| Crystal | Symmetry | System | Functional | Remark | Result |
|---|---|---|---|---|---|
| tetragonal LaIr2Al2 | P4/nmm | (100) slab, slab thickness = 10.7 Å | r2SCAN+D3(BJ) | doubtful | average DOS within approximately ±0.2 eV of the Fermi level 0.573 states/eV per atom |
| trigonal TiNi3Zn2 | P-3m1 | (10-10) slab, slab thickness = 10.6 Å | HISS | - | average DOS within approximately ±0.2 eV of the Fermi level 0.423 states/eV per atom |
| tetragonal Hf3TaMn4 | P4/mmm | (110) slab, slab thickness = 4.4 Å | GGA-PBEsol | - | average DOS within approximately ±0.2 eV of the Fermi level 1.224 states/eV per atom; spin polarisation of the electronic states near the Fermi level -40.80 %; largest atomic spin magnetic moment 2.022 μ_B |
| Sc2SnN | - | film with its surfaces parallel to the (11-20) planes, thickness ≈ 10 Å, indices referred to the ordered cell, Al substituted for the outermost Sc | r²SCAN | - | average DOS within approximately ±0.2 eV of the Fermi level 0.321 states/eV per atom |
| MnP-type zirconium monotelluride | - | (110) slab, slab thickness = 8.3 Å | GGA-PBEsol | - | average DOS within approximately ±0.2 eV of the Fermi level 0.846 states/eV per atom |
| trigonal PdNiAuIn2 | P3m1 | (11-20) slab, slab thickness = 8.8 Å | BEEF-vdW | - | average DOS within approximately ±0.2 eV of the Fermi level 0.473 states/eV per atom |
| TiVSn2S8 | P2/m | sheet, 1 layer | r2SCAN+D3(BJ) | - | average DOS within approximately ±0.2 eV of the Fermi level 0.135 states/eV per atom; spin polarisation of the electronic states near the Fermi level 90.40 %; largest atomic spin magnetic moment 1.025 μ_B |
| orthorhombic Nb2Pd | Fmmm | (100) slab, slab thickness = 9.0 Å | optB86b-vdW | - | average DOS within approximately ±0.2 eV of the Fermi level 1.178 states/eV per atom |